{"formula": "free-standing (111) slab of nonpolar orthorhombic (Pbcn) Hf0.5Zr0.5O2 with 5 cation layers", "case": "uncapped, strained -1.5% along both in-plane axes, Hf and Zr each occupying every other cation plane, face indexed on a 4.9 × 5.7 × 5.2 Å lattice", "xc": "one-shot HSE06 on r2SCAN+rVV10 orbitals and geometries", "remark": "not checked against measurements", "total energy of the uncleaved crystal at matching strain relative to that of undeformed monoclinic bulk (space group P21/c) [meV per cation]": 102.3}